First-principles data

At the PBE0-D3(BJ)//ωB97X-D3(BJ) level, the gas-phase DI channel e⁻ + MoCl2Br2 → 2e⁻ + MoClBr2⁺ + Cl (remark: not checked against measurements) shows a thermochemical threshold at 0 K of 12.20 eV.

At the B3LYP-D4/C-PCM level, the first intermediate in the aqueous cleavage of the Ga-O bond of Ga(OH)2(H2O)-OGa(OH)2(H2O) (a cluster model of Ga2O3) by H2O2 (keeping its O-O bond) (3 further explicit waters, etchant at 1 mol/L, a path on which the metal first binds the new group; at this point: with the bond whole and a new group other than water on the metal) shows a length of the Ga–O bond to the leaving group of 1.879 Å.

According to r2SCAN+rVV10, a Si dangling bond backed by two O and one Si near the SiO2/Si(001) interface (model 2) (0.9 Å into the amorphous SiO2 from interface 1, total charge 0, reaction: Si-H + HF → Si-F + H2) (remark: one path at one site in one model; the reactants have a lower arrangement; not checked against measurements) has an E_TS − E_IS of 1.12 eV and a ΔE_rxn of -1.46 eV.

At the r2SCAN + dilute-defect thermodynamics level, PdSi (Pnma) (0.2 at.% excess Si) (remark: this method missed its lab check on diffusion in compounds) shows an apparent activation energy for a-axis diffusion by the Si vacancy mechanism at 300 °C, vacancy formation plus migration of 2.65 eV and an effective diffusion activation energy E_a at 300 °C, Pd self-interstitial mechanism, a direction, sum of formation and migration energies of 4.36 eV.